Task: estimate the HSE result for MgCd3S4 [P-43m, #215].
Answer: average volume per atom 25 Å³ per atom

Q: What does SevenNet-l3i5 (machine-learned potential) give for a neutral Li vacancy in Li2HgSiSe4 [I-42m] (32-atom cell, from the pure elements)?
A: The formation energy E_f is 2.3 eV.

Task: estimate the r²SCAN result for HfRe3S4Te4 [R3m, #160].
Answer: average DOS within approximately ±0.4 eV of the Fermi level 0.429 states/eV per atom

Task: estimate the vdW-DF-C09 result for the (100) surface of MgPd5Zn2 [I4/mmm, #139] (slab thickness = 4.1 Å).
Answer: average DOS within approximately ±0.2 eV of the Fermi level 0.182 states/eV per atom